Simulation summary

r2SCAN meta-GGA gives tetragonal Ni2IrPt [P4/mmm] a lightness in the CIE L*a*b* color space of 89, a colour parameter a* of 0.00, a b* value of 2 and a chroma C* of 2.